Computed values

Formula  Symmetry  Theory  Result
orthorhombic Cs₂RbYCl₆  Pmmn  r²SCAN+rVV10  V/N 37.0 Å^3/atom
orthorhombic ScTi₂N  Cmmm  r2SCAN meta-GGA  average Sc Bader charge 1.31 e; average Ti Bader charge 0.34 e; average N Bader charge -2.00 e
Sr2MgF6  I4/mmm  r2SCAN meta-GGA  average Sr Bader charge 1.73 e; average Mg Bader charge 1.78 e; average F Bader charge -0.87 e
hexagonal Ba₃Sr₃Zn₂In  P-62m  r2SCAN meta-GGA  logarithmic volume derivative of the magnetic moment 0.19; incompressibility K 18.2 GPa
orthorhombic Hf₂NbVGe₂  Immm  r2SCAN meta-GGA  real dielectric function ε1(633 nm) -0.57; imaginary dielectric function ε2(633 nm) 23
tetragonal V₄FeRu₅  P4/mmm  r2SCAN meta-GGA  bare intraband plasma frequency ħω_p 4.39 eV; lowest unscreened intraband plasma energy over electric-field directions 3.57 eV; first (lowest) plasmon energy 10.70 eV; solar absorptance at zero transmittance 38 %; visible light transmittance of a 10 nm film 11 %; hyperbolic window width 0.00 eV
hexagonal Na₆ZnS₄  P6₃mc  r²SCAN shifted to the HSE06 gap  zero-frequency electronic refractive index 1.94; electronic dielectric constant 3.74; index of refraction at 589 nm 2.01; birefringence in the long-wavelength limit 0.012; optical anisotropy Δn (589 nm) 0.013; Abbe number Vd 16
monoclinic Nb₂PdSe₄S₂  C2/m  r²SCAN+rVV10  Pd 4d orbital occupancy per atom 8.9; mean energy of the filled palladium 4d states measured from the Fermi level -3.31 eV; Nb 4d orbital occupancy per atom 3.9; Se 4p orbital occupancy per atom 4.3; mean energy of the filled selenium 4p states measured from the Fermi level -3.26 eV; S 3p orbital occupancy per atom 4.4